Crystal & Case & Theory & Remark & Final-state energy relative to the isolated neutral passivated site and gas-phase HF [eV] \\
\hline
SiO$_{2}$ on biaxially strained Si$_{0.5}$Ge$_{0.5}$(001) (in-plane lattice constant of Si) & Si dangling bond (backed by two Si and one Ge, a centre of the Pb family) near the interface, 0.9 Å into the Si0.5Ge0.5 from interface 1, total charge 0, reaction: Si-H + HF → Si-F + H2 & hybrid DFT (HSE06) & one path at one site in one model; the products have a lower arrangement; not checked against measurements & -0.50 \\